DFT results

r²SCAN run on monoclinic dirubidium tungstate (space group C2/m, no. 12) finished: static permittivity = 6.2
r2SCAN and r2SCAN+rVV10 run on Rb6HgSe4 (space group P63mc) (remark: signs depend on the cell's orientation) finished: electrons' part of the Pockels coefficient (r33) = -1.36 pm/V, electrons' part of the Pockels coefficient (r13) = 0.25 pm/V, electrons' part of the Pockels coefficient (r51) = 0.24 pm/V